Computed values

VAlC2 (R-3m) | DFT (r2SCAN) | ρλ figure of merit for basal-plane transport 12.91 10⁻¹⁶ Ω m² | ρ0 × λ (∥ c) 17.60 10⁻¹⁶ Ω m²
WVC (I-4m2) | DFT (PBEsol) | ρλ figure of merit for basal-plane transport 8.482 10⁻¹⁶ Ω m² | ρ0 × λ (∥ c) 29.33 10⁻¹⁶ Ω m² | Hill-averaged Poisson ratio 0.263 | polycrystalline longitudinal sound velocity 6.094 km s⁻¹ | aggregate shear-wave velocity VS 3.458 km s⁻¹ | elastic Debye temperature θD 505.3 K
PdCuSnSb (P3m1) | DFT (r2SCAN) | ρλ figure of merit for basal-plane transport 9.643 10⁻¹⁶ Ω m² | ρ0 × λ (∥ c) 13.28 10⁻¹⁶ Ω m²
TaHf2C3 (P-3m1) | DFT (PBEsol) | ρλ figure of merit for basal-plane transport 13.31 10⁻¹⁶ Ω m² | ρ0 × λ (∥ c) 13.27 10⁻¹⁶ Ω m² | Hill-averaged Poisson ratio 0.196 | polycrystalline longitudinal sound velocity 6.467 km s⁻¹ | aggregate shear-wave velocity VS 3.976 km s⁻¹ | elastic Debye temperature θD 574.6 K
Ag (silver), (001) biaxial strain, ε = -1% | PW91 | ρλ figure of merit for basal-plane transport 8.354 10⁻¹⁶ Ω m² | ρ0 × λ (∥ c) 8.301 10⁻¹⁶ Ω m²
CuIr2W (P4/mmm), keeping the WIr2Al lattice | DFT (r2SCAN) | ρλ figure of merit for basal-plane transport 5.650 10⁻¹⁶ Ω m² | ρ0 × λ (∥ c) 8.490 10⁻¹⁶ Ω m²
Al3NiCoPt (P4mm) | DFT (r2SCAN) | ρλ figure of merit for basal-plane transport 12.08 10⁻¹⁶ Ω m² | ρ0 × λ (∥ c) 13.49 10⁻¹⁶ Ω m² | Hill-averaged Poisson ratio 0.314 | polycrystalline longitudinal sound velocity 5.890 km s⁻¹ | aggregate shear-wave velocity VS 3.067 km s⁻¹ | elastic Debye temperature θD 440.8 K
HfWC2 (P-6m2) | DFT (PBEsol) | ρλ figure of merit for basal-plane transport 14.56 10⁻¹⁶ Ω m² | ρ0 × λ (∥ c) 7.234 10⁻¹⁶ Ω m²
breithauptite (NiSb) (P63/mmc), -1.5% uniaxial strain along [0001] | DFT (PBEsol) | ρλ figure of merit for basal-plane transport 8.787 10⁻¹⁶ Ω m² | ρ0 × λ (∥ c) 10.18 10⁻¹⁶ Ω m² | ΔE vs. the undeformed cell 1.937 meV atom⁻¹ | stress along the uniaxial loading direction (positive for tension) -2.254 GPa
δ-tungsten mononitride | DFT (PBEsol) | ρλ figure of merit for basal-plane transport 5.393 10⁻¹⁶ Ω m² | ρ0 × λ (∥ c) 4.810 10⁻¹⁶ Ω m²
L12 ScAl3 (Pm-3m), +0.8% biaxial strain in the (111) plane | DFT (PBEsol) | ρλ figure of merit for basal-plane transport 13.25 10⁻¹⁶ Ω m² | ρ0 × λ (∥ c) 13.20 10⁻¹⁶ Ω m² | ΔE vs. the undeformed cell 1.349 meV atom⁻¹ | average in-plane stress (tensile positive) 1.604 GPa
RuTiCN (P3m1), keeping the TiHfCN lattice | DFT (PBEsol) | ρλ figure of merit for basal-plane transport 9.491 10⁻¹⁶ Ω m² | ρ0 × λ (∥ c) 10.59 10⁻¹⁶ Ω m²